First-principles data

Formula & Symmetry & Functional & Total magnetic moment per atom [μB/atom] \\
\hline
francium sodium molybdenum chloride Fr2NaMoCl6 & Fm-3m & r²SCAN+U+rVV10 & 0.00 \\
Sc6ZrAl & Cmmm & r2SCAN & 0.00 \\
Al3Fe2Y3O12 garnet & - & r²SCAN+U & 0.00 \\
intermetallic NpCu4Al8 & I4/mmm & r2SCAN & 0.00 \\